crystal	space group	functional	remark	result
Ca₂Ni₅O₁₂	P1̄, #2	r2SCAN+U	-	energy of formation -1.31 eV/atom
RbNaTiGeO₅	Cmme, #67	r2SCAN	-	density 3.90 g/cm³; energy above competing phases 106 meV/atom; cohesive energy 5.05 eV/atom
Mn₅Co₄Au₄Sn	Cmmm, #65	r2SCAN	with spin-orbit coupling	energy above competing phases 57 meV/atom
Nb2ReNi9	C2/m	r2SCAN	-	net moment 0.00 μB/atom